Crystal, Symmetry, System, Functional, Remark, Result, expt.
WV2O6, P42/mnm, "substitutional Ta impurity at the W site (Ta_W), on 1 of 4 sublattice sites", BLYP, doubtful: it includes the strain energy of another functional's geometry, substitution energy -2.63 eV, -
(10-11)-oriented Au3AgSn3 surface, R-3, 12.9 Å thick film, DFT-LDA, -, work function 4.50 eV, -
Li2CaZrAs4, P4mm, "neutral As-on-Li antisite, 32-atom cell, from the pure elements", optB88-vdW, doubtful: it includes the strain energy of another functional's geometry, formation energy 1.74 eV, -
MgSc6SnN8, P-42m, "S substituting for N (next to 1 Mg and 3 Sc), 1 in 16", r²SCAN, -, substitution energy 0.50 eV, -
(100)-oriented Al5P4Sb surface, I-4, 8.8 Å thick film, r²SCAN, -, electron affinity 4.49 eV, -
USbAsO6, Cm, "sheet, 2-layer", HSE06+D3(BJ), doubtful, ionization potential 6.09 eV, -
TeSe, P212121, -, HSE12s, -, calculated band gap 0.00 eV, "Se0.5Te0.5 (alloy, P3121): optical gap = 0.75 eV (approximate, nominal composition, optical absorption)"
HfZrV4, F-43m, "substitutional W impurity at the Hf site (W_Hf), on 1 of 4 sublattice sites", r²SCAN, -, lattice constant a 7.269 Å; mean distance from the doped site to its 16 nearest neighbours 2.988 Å; change in volume per atom -1.622 %, -
LaScO3, P-6m2, "(11-20) surface, 17.8 Å film", DFT-LDA, doubtful: it includes the strain energy of another functional's geometry, surface energy 1.76 J/m2, -
TaZnAl2, P4/mmm, "substitutional Mo impurity at the Ta site (Mo_Ta), on 1 of 8 sublattice sites", OFR2, -, density of states within about 0.4 eV of the Fermi level 0.453 states/eV per atom, -
(100)-oriented BaHAt surface, P4/nmm, 11.8 Å thick film, HSEsol, -, electron affinity 1.52 eV, -
LiCuAl2Se4, I-42m, "substitutional Ga impurity at the Al site (Ga_Al), on 1 of 8 sublattice sites", r²SCAN, -, substitution energy 0.79 eV, -
β-NaFeO2-type ZnGeN2, -, "substitutional Sn impurity at the Ge site (Sn_Ge), on 1 of 8 sublattice sites", SCAN+rVV10, doubtful: it includes the strain energy of another functional's geometry, substitution energy 1.34 eV, -
(100)-oriented YAuBi2 surface, P4/nmm, 9.2 Å thick film, HSEsol, -, calculated band gap 0.00 eV, -
(111)-oriented Ba2MgH6 surface, Fm-3m, 4.6 Å thick film, r²SCAN, -, surface energy 0.31 J/m2, -
TaTe2, -, "Nb substituting for Ta in a sheet, 1 in 12", HSE, "doubtful: the cells may differ in a second way, such as a distortion that only some of them made, so their differences needn't come from the stated change", substitution energy -0.92 eV, -